{"formula": "unimolecular decomposition of the free NBr₂ cation to Br + NBr⁺", "xc": "ωB97M-V//ωB97X-D3(BJ)", "remark": "not checked against measurements", "dissociation energy at 0 K [eV]": 2.37}
{"formula": "gas-phase dissociation MoCp2(OMe)⁻ → MoCp(OMe)⁻ + Cp", "xc": "ωB97M-V//ωB97X-D3(BJ)", "remark": "not checked against measurements", "dissociation energy at 0 K [eV]": 3.60}
{"formula": "gas-phase dissociation SnCl2(NEtMe)⁻ → SnCl2⁻ + NEtMe", "xc": "ωB97M-V//ωB97X-D3(BJ)", "remark": "not checked against measurements", "dissociation energy at 0 K [eV]": 2.52}
{"formula": "gas-phase dissociation SbCl2(OEt)⁺ → SbCl2 + OEt⁺ (rearranged)", "xc": "ωB97M-V//ωB97X-D3(BJ)", "remark": "not checked against measurements; the ion is at best metastable", "dissociation energy at 0 K [eV]": -0.33}
{"formula": "gas-phase dissociation HfCl4(thf)⁺ → HfCl4 + THF⁺", "case": "thf: tetrahydrofuran", "xc": "ωB97M-V//ωB97X-D3(BJ)", "remark": "not checked against measurements", "dissociation energy at 0 K [eV]": 0.57}
{"formula": "the gas-phase dissociation ZrF4(thf)⁺ (in loosely held pieces) → ZrF3(thf) + F⁺", "case": "thf: tetrahydrofuran", "xc": "ωB97M-V//ωB97X-D3(BJ)", "remark": "not checked against measurements", "dissociation energy at 0 K [eV]": 14.25}
{"formula": "loss of neutral AsH₃ from InCl₂(AsH₃)⁻ to form InCl₂⁻ in the gas phase", "xc": "ωB97M-V//ωB97X-D3(BJ)", "remark": "not checked against measurements", "dissociation energy at 0 K [eV]": 0.19}
{"formula": "gas-phase dissociation AlF3(NHMe2)⁺ (in loosely held pieces) → AlF2(NHMe2) + F⁺", "xc": "ωB97M-V//ωB97X-D3(BJ)", "remark": "not checked against measurements", "dissociation energy at 0 K [eV]": 14.99}